First-principles data

antifluorite Mg2Ge by HSE06 + SOC -> ratio of electrical conductivity to relaxation time at 300 K without doping 0.00044 ×10¹⁸ per Ω m s, ratio of electrical conductivity to relaxation time at 600 K without doping 0.10 ×10¹⁸ per Ω m s, ratio of electrical conductivity to relaxation time at 900 K without doping 0.86 ×10¹⁸ per Ω m s